Calculated properties

Formula  Space group  Case  Functional  Remark  Result
MnPd4Zn  P21/m  neutral Pd vacancy (next to 1 Mn, 8 Pd and 4 Zn), 24-atom cell  DFT-PBE  not the ground state  DOS near EF (about ±0.4 eV) 0.431 states/eV per atom; spin polarization near EF 1.79 %; M_tot per cell 18.66 μ_B; largest local magnetic moment (spin contribution) 3.974 μ_B
HfTaC2  P4/mmm  -  DFT (LDA)  -  DOS near EF (about ±0.4 eV) 0.239 states/eV per atom
SnPt3S2Se6  P3m1  substitutional As impurity at the Se site (site 6 of 6), sublattice concentration 1/24  DFT-r2SCAN  -  DOS near EF (about ±0.4 eV) 0.149 states/eV per atom
Nb3CN2  P-6m2  neutral vacant Nb site (next to 3 C and 3 N), 24-atom simulation cell  DFT-PBEsol  -  DOS near EF (about ±0.4 eV) 0.331 states/eV per atom
Fe6GaBi  P-6m2  -  DFT-r2SCAN  -  DOS near EF (about ±0.4 eV) 0.506 states/eV per atom; spin polarization near EF -31.28 %; largest local magnetic moment (spin contribution) 2.671 μ_B
WTaN2  P-6m2  neutral interstitial N, 36-atom simulation cell  DFT-PBEsol  -  DOS near EF (about ±0.4 eV) 0.348 states/eV per atom
Ti4C3  R-3m  Zn substituting for Ti (site 2 of 2), 1 in 16  DFT-PBEsol  -  DOS near EF (about ±0.4 eV) 0.538 states/eV per atom
SnMoSe4  P-6m2  -  r²SCAN+rVV10  -  DOS near EF (about ±0.4 eV) 0.244 states/eV per atom
CuTi2S4  I41/amd  substitutional Ga impurity at the Cu site, sublattice concentration 1/4  DFT (LDA)  doubtful  DOS near EF (about ±0.4 eV) 0.569 states/eV per atom
MgInAl2Si2  Pmn21  substitutional Ge impurity at the Si site (next to 4 Al, 2 In and 3 Mg), sublattice concentration 1/8  BLYP  -  DOS near EF (about ±0.4 eV) 0.325 states/eV per atom
fluorite-type CoSi2  Fm-3m  neutral Si vacancy, 24-atom cell  DFT-r2SCAN  -  DOS near EF (about ±0.4 eV) 0.406 states/eV per atom
Mg3SbAsP4  P-43m  -  DFT-PBEsol  -  DOS near EF (about ±0.4 eV) 0.238 states/eV per atom; highest phonon frequency at q = 0 for the cell used in the calculation 329.0 cm^-1
TaTi2Si3C6  P3m1  substitutional N impurity at the C site (site 5 of 6), 16.7% N doping  DFT-r2SCAN  doubtful  DOS near EF (about ±0.4 eV) 0.170 states/eV per atom
BaMg14Ga  Amm2  substitutional Sn impurity at the Mg site (site 2 of 7), 1.79% Sn doping  DFT (LDA)  -  DOS near EF (about ±0.4 eV) 0.478 states/eV per atom
MoB2  P63/mmc  neutral B vacancy (site 1 of 3), 48-atom cell  DFT-PBE  -  DOS near EF (about ±0.4 eV) 0.335 states/eV per atom
Si3P4  I-43d  -  DFT-PBE  -  DOS near EF (about ±0.4 eV) 0.257 states/eV per atom
Ti2ZrN3  I4/mmm  -  DFT (LDA)  -  DOS near EF (about ±0.4 eV) 0.394 states/eV per atom
Zn3Al5  P2/m  substitutional Mg impurity at the Zn site (next to 9 Al and 3 Zn), 16.7% Mg doping  DFT-PBEsol  -  DOS near EF (about ±0.4 eV) 0.351 states/eV per atom
Ge3Sn  P3m1  neutral Sn interstitial, 32-atom cell  AM05  -  DOS near EF (about ±0.4 eV) 0.214 states/eV per atom
FeTi2P2Cl2  P1  Se substituting for P (4-fold site), 1 in 8  DFT-PBEsol  -  DOS near EF (about ±0.4 eV) 0.699 states/eV per atom; spin polarization near EF -11.49 %; M_tot per cell 5.509 μ_B; largest local magnetic moment (spin contribution) 1.539 μ_B
WTiO4  Pmma  -  WC  -  DOS near EF (about ±0.4 eV) 0.346 states/eV per atom
NbWMo2S8  Pmm2  neutral antisite Nb on the Mo sublattice (site 1 of 2), 24-atom simulation cell  r²SCAN+rVV10  doubtful  DOS near EF (about ±0.4 eV) 0.342 states/eV per atom
Sc2InAl3S3Te6  -  two-dimensional structure  DFT-PBEsol  -  DOS near EF (about ±0.4 eV) 0.214 states/eV per atom
ZrTiSe4  P2/m  La substituting for Zr, under +2.4% of biaxial strain in the (100) plane, 1 in 4  DFT-r2SCAN  -  DOS near EF (about ±0.4 eV) 0.178 states/eV per atom
WVS4  P-6m2  neutral Cu interstitial, 24-atom cell  PBE+D3(BJ)  doubtful  DOS near EF (about ±0.4 eV) 0.307 states/eV per atom
FeB-type HfSi  Pnma  -  DFT-PBE  -  DOS near EF (about ±0.4 eV) 0.286 states/eV per atom
6R-CaSi2  R-3m  -  DFT-PBE  -  DOS near EF (about ±0.4 eV) 0.185 states/eV per atom
WGeSi  I4mm  -  PW91  -  DOS near EF (about ±0.4 eV) 0.192 states/eV per atom
hexagonal close-packed Cd  -  -  DFT-PBE  -  DOS near EF (about ±0.4 eV) 0.279 states/eV per atom
Sn2GeSi  P3m1  neutral vacant Sn site (next to 1 Ge and 3 Sn), 32-atom simulation cell  DFT-r2SCAN  -  DOS near EF (about ±0.4 eV) 0.249 states/eV per atom
Sn2CGe  Cm  -  RPBE  -  DOS near EF (about ±0.4 eV) 0.129 states/eV per atom
TiVGe2Si2  F222  neutral Ge vacancy, 36-atom cell  DFT-r2SCAN  -  DOS near EF (about ±0.4 eV) 0.408 states/eV per atom